According to HSE06, the (100) ScAlGe surface [P4/nmm, no. 129] (3.9 Å thin film) has a near-Fermi-level density of states (DOS, window half-width ≈ 0.2 eV) of 0.613 states/eV per atom. At the HSE06 level, the (101) Ti4IrRh surface [P4/mmm, no. 123] (5.8 Å thin film) shows a near-Fermi-level density of states (DOS, window half-width ≈ 0.2 eV) of 0.644 states/eV per atom. According to PBEsol, MnFeSi2 [P21] has a near-Fermi-level density of states (DOS, window half-width ≈ 0.2 eV) of 0.756 states/eV per atom, an electron spin polarization in an energy window around E_F of -33.08 % and a maximum spin magnetic moment on a single atom of 0.657 μB. According to optB88-vdW, the (100) surface of Sc5SiSe4 [I4/m] (4.3 Å film) has a near-Fermi-level density of states (DOS, window half-width ≈ 0.2 eV) of 0.610 states/eV per atom.